SnGe₂Se₃ [P3̄m1, trigonal], (0001) biaxial strain, ε = +2% by PBEsol → strain component in the direction normal to (0001) -1.829 %
W₃ReO₁₂ [Amm2, orthorhombic] by PBE (remark: doubtful: it includes the strain energy of another functional's geometry) → formation energy per atom -2.01 eV atom⁻¹
HfNb3O8 [Immm] by PBE → density of states within about 0.4 eV of the Fermi energy 0.484 states/eV per atom
InGaSb₂ [Cc, monoclinic] by PBEsol → volume 31.6 Å³ per atom
LiAg3Ir2O6 [C2/m], -2% uniaxial strain along [010] by MACE-MPA-0 (machine-learned potential) → E_strained − E_unstrained 1.438 meV per atom, uniaxial stress σ (positive in tension) -1.740 GPa
MoWO₅ [I4mm, tetragonal], at the lattice parameters of HfWO₅ by PBEsol → avg. NN distance rNN 1.916 Å, average distance from the Mo site to its 5 nearest neighbors 1.938 Å
MnFe₂ [C2/m, monoclinic], [001] axis strained uniaxially by -1.2% by PBEsol → volume 10.4 Å³ per atom
TaIr₃ [Pm3̄m, cubic], at the lattice parameters of ZrIr₃ by PET-OMat-S (machine-learned potential) → longitudinal sound velocity vl (polycrystalline) 5.004 km/s, polycrystalline transverse sound velocity 2.979 km/s, elastic Debye temperature θD 391.8 K